YHfP2 (R-3m) / rMS-RPBEl / formation enthalpy -1.5 eV/atom
PbHg3Se2Te2 (Cm) / AM05 (remark: doubtful: it includes the strain energy of another functional's geometry) / formation enthalpy -0.2 eV/atom
Nb3Ge (niobium-germanium) (Pm-3m, no. 221) / r2SCAN / formation enthalpy -0.2 eV/atom
W2Au3Zn (P4/mmm) / HSE06 (remark: doubtful: it includes the strain energy of another functional's geometry) / formation enthalpy 0.3 eV/atom
MgCd2STe2 (C2) / LDA (remark: doubtful) / formation enthalpy -0.5 eV/atom
Ca2Mg2SiGe5 (Pm) / OFR2 (remark: doubtful: it includes the strain energy of another functional's geometry) / formation enthalpy -0.2 eV/atom
ordered MgS0.8Se0.2 (R3m, no. 160) / PBEsol / formation enthalpy -1.4 eV/atom
InCu2Co (P4/mmm, no. 123) / SCAN (remark: doubtful: the run may have ended in a false, metastable or unconverged electronic or spin state) / formation enthalpy 0.2 eV/atom
Ga2PdCaSi (I4mm, no. 107) / HSE06 / formation enthalpy -0.7 eV/atom
tetragonal YNbO4 (I41/a) / TPSS (remark: doubtful: it includes the strain energy of another functional's geometry) / formation enthalpy -3.1 eV/atom
Al2Pt3Mo (P4/mmm, no. 123) / rSCAN (remark: doubtful: it includes the strain energy of another functional's geometry) / formation enthalpy -0.7 eV/atom
Mg2YSnN (P4/mmm) / HSE06 (remark: doubtful: it includes the strain energy of another functional's geometry) / formation enthalpy -0.8 eV/atom
AlZr4C2P (P-6m2, no. 187) / HSE06 / formation enthalpy -1.0 eV/atom
AlIr2HfCa (I-4m2, no. 119) / PET-OMat-S (machine-learned potential) / formation enthalpy -0.8 eV/atom
In2Zn2NiPdNb2 (P-4m2, no. 115) / LDA / formation enthalpy 0.0 eV/atom
Rh2Pd (I4/mmm, no. 139) / LDA / formation enthalpy 0.1 eV/atom